AgInSn (I4mm) by PBEsol+SOC (remark: doubtful) -> N(E) within ~0.2 eV of EF 0.515 states/eV per atom, mean carrier speed at the Fermi energy 9.440 10⁵ m/s
Pd5SnSe2 (I4/mmm), (001) in-plane biaxial strain of +3% by rVV10 -> N(E) within ~0.2 eV of EF 0.557 states/eV per atom, mean in-plane stress σ∥ (positive = tensile) 2.395 GPa
TiPt2Se5Te (Cm), at 3 GPa by r2SCAN+D3(BJ) -> N(E) within ~0.2 eV of EF 0.147 states/eV per atom
V2TiSiC4 (P3m1) by LAK -> N(E) within ~0.2 eV of EF 0.414 states/eV per atom
Gd2MnFe2 (Immm), at a pressure of 2.5 GPa by PBEsol -> N(E) within ~0.2 eV of EF 1.081 states/eV per atom, spin polarization P close to the Fermi level 1.57 %, largest local spin magnetic moment μ_spin 7.099 μB
NaCl-type AlP by r2SCAN+D3(BJ) -> N(E) within ~0.2 eV of EF 0.279 states/eV per atom, mean carrier speed at the Fermi energy 6.471 10⁵ m/s, ΔE relative to the ZB phase 333.6 meV atom⁻¹
Cu2Ga3 (P-3m1), uniaxial strain ε = +1.5% along [0001] by r2SCAN+D3(BJ) -> N(E) within ~0.2 eV of EF 0.344 states/eV per atom
Mo2Ru3Ni (P3m1), applied [11-20]–[1-100] shear of +1.5% by PBEsol -> N(E) within ~0.2 eV of EF 1.049 states/eV per atom, E(ε) − E(0) 0.860 meV atom⁻¹, σ_shear 1.407 GPa
NiIr5 (P-6m2), lattice fixed to that of NiCu5 by vdW-DF-cx -> N(E) within ~0.2 eV of EF 0.981 states/eV per atom
TaVMn4Ga2 (I4/mmm) by PBEsol+SOC (remark: doubtful) -> N(E) within ~0.2 eV of EF 0.703 states/eV per atom, largest local spin magnetic moment μ_spin 1.741 μB, maximum absolute site-resolved orbital moment m_orb 0.046 μB
ZnCu4S4Te (I-4) by r2SCAN -> N(E) within ~0.2 eV of EF 0.663 states/eV per atom
TaTiFe4 (F-43m) by HSE06 (remark: doubtful) -> N(E) within ~0.2 eV of EF 0.485 states/eV per atom, spin polarization P close to the Fermi level 22.89 %, largest local spin magnetic moment μ_spin 2.824 μB
NbRuNiCu (Pmmm) by vdW-DF2 (remark: doubtful: the average over energy may be far from the value at the Fermi level itself, and can even change the other way) -> N(E) within ~0.2 eV of EF 0.363 states/eV per atom
VNiAs (P-62m) by MS2 (remark: doubtful: the average over energy may be far from the value at the Fermi level itself, and can even change the other way) -> N(E) within ~0.2 eV of EF 0.808 states/eV per atom
WPd3 (I4/mmm), at a pressure of 2.5 GPa by r2SCAN+D3(BJ)-ATM -> N(E) within ~0.2 eV of EF 0.605 states/eV per atom, mean carrier speed at the Fermi energy 4.244 10⁵ m/s
La3In2Ga (P-3m1), uniaxial strain ε = -1.5% along [11-20] by r2SCAN -> N(E) within ~0.2 eV of EF 0.500 states/eV per atom, E(ε) − E(0) 1.279 meV atom⁻¹, uniaxial stress (tension positive) -0.864 GPa
Sc4PdNi2Cu (R-3m), applied [0001]–[1-100] shear of +1.5% by LDA -> N(E) within ~0.2 eV of EF 0.684 states/eV per atom
In2AgZn (Pm), lattice fixed to that of Au2AgZn by HSE06 -> N(E) within ~0.2 eV of EF 0.315 states/eV per atom, mean carrier speed at the Fermi energy 10.92 10⁵ m/s
Sn4Si3C (P3m1), +2.25% biaxial strain in the (0001) plane by rSCAN -> N(E) within ~0.2 eV of EF 0.088 states/eV per atom
TaPt2Ni (I-4m2) by N12 -> N(E) within ~0.2 eV of EF 0.392 states/eV per atom, mean carrier speed at the Fermi energy 4.728 10⁵ m/s
ordered LaAl0.5Ga0.5 (Amm2) by PBEsol -> N(E) within ~0.2 eV of EF 1.008 states/eV per atom, mean carrier speed at the Fermi energy 2.281 10⁵ m/s
TaTi2SiC4 (P3m1), uniaxial strain ε = -0.8% along [0001] by HSE06 -> N(E) within ~0.2 eV of EF 0.198 states/eV per atom, E(ε) − E(0) 0.567 meV atom⁻¹, uniaxial stress (tension positive) -1.809 GPa
ScZrRuIr (F-43m) by PBEsol -> N(E) within ~0.2 eV of EF 0.255 states/eV per atom, arithmetic mean of the Voigt and Reuss shear moduli 85.41 GPa, Hill Young's modulus EH 223.0 GPa, C11 314.8 GPa, C12 129.5 GPa, C44 80.89 GPa
MgYSiGe2 (P3m1), lattice fixed to that of MgYGaGe2 by WC -> N(E) within ~0.2 eV of EF 0.466 states/eV per atom
SrPd2SiP (I4mm), lattice fixed to that of SrPd2GeP by r2SCAN+SOC -> N(E) within ~0.2 eV of EF 0.424 states/eV per atom
TaN2F4 (P-1) by optB88-vdW -> N(E) within ~0.2 eV of EF 0.690 states/eV per atom
L12 TiCo3 (Pm-3m), (001) in-plane biaxial strain of -1.5% by PBEsol (remark: doubtful: the cells may be in different spin or electronic states, so their differences needn't come from the stated change) -> N(E) within ~0.2 eV of EF 1.314 states/eV per atom, mean carrier speed at the Fermi energy 2.450 10⁵ m/s, spin polarization P close to the Fermi level -17.38 %, largest local spin magnetic moment μ_spin 0.205 μB, E(ε) − E(0) -2.623 meV atom⁻¹, mean in-plane stress σ∥ (positive = tensile) -2.674 GPa
TiW2Pt (Ama2) by optB88-vdW -> N(E) within ~0.2 eV of EF 0.951 states/eV per atom
Pb3SiGe4 (Amm2) by HSE06 -> N(E) within ~0.2 eV of EF 0.085 states/eV per atom
ZrPd3Au2 (Cmmm), +2% biaxial strain parallel to (001), zero out-of-plane strain by LAK -> N(E) within ~0.2 eV of EF 0.319 states/eV per atom
HfTi2 (P-62m) by HSE06 -> N(E) within ~0.2 eV of EF 0.533 states/eV per atom
Ag2CdVS2Te2 (Fmm2) by optB88-vdW -> N(E) within ~0.2 eV of EF 0.362 states/eV per atom, spin polarization P close to the Fermi level 82.91 %, largest local spin magnetic moment μ_spin 1.118 μB